Q: What does r²SCAN molecular dynamics give for the recoil ejection of H2O from the surface of α-quartz SiO2(0001) with 9.7 geminal silanols per nm², then modified (added HF: 0.7 per nm²) (kick along the outward normal to the group H2O as a whole, which has no covalent bonds to the surface and whose O lies 0.68 Å below the highest atom, 1.44 nm² cell at 0 K) (remark: not checked against measurements)?
A: The outward kinetic energy left to the H2O once it has escaped (estimated after a recoil of 0.8328 eV) is 0.05 eV and the outward kinetic energy left to the H2O once it has escaped (estimated after a recoil of 1.388 eV) is 0.62 eV.